formula  space group  system  method  remark  result
IrCoZn  I4mm  copper-for-cobalt substitution (CuCo), 1 in 9  r²SCAN  -  DOS near EF (about ±0.4 eV) 0.738 states/eV per atom; spin polarisation in the vicinity of the Fermi level -25.10 %; cell spin magnetic moment 19.16 μB; largest single-site spin moment (m_max) 1.820 μB
NbMoS2Se2  -  arsenic-for-sulfur substitution (AsS) (next to 1 Mo and 2 Nb) in a sheet, 1 in 12  r²SCAN  doubtful  vacuum work function 5.63 eV
(001) Sc4CSn2 surface  I4/mmm  14.8 Å film  HSE06  -  ionization energy 3.76 eV
(110) NbW3Mo2 surface  Imma  8.1 Å film  MS0  doubtful: it includes the strain energy of another functional's geometry  surface energy per unit area 3.66 J/m2
La2Au3Cu  Pmm2  neutral Cu vacancy, 24-atom cell, from the pure elements  r2SCAN+SOC  doubtful: it includes the strain energy of another functional's geometry  ΔEf 0.54 eV
LiBC  P63/mmc  cadmium-for-boron substitution (CdB), 1 in 18  r²SCAN  -  substitutional energy 8.68 eV
MgPt2  I41/amd  neutral antisite platinum on the magnesium sublattice (PtMg), 24-atom cell, Mg-rich  MACE-MPA-0 (machine-learned potential)  -  ΔEf 2.53 eV
(11-20) CaHgI2 surface  R-3m  6.6 Å film  HSE06  -  ionization energy 6.21 eV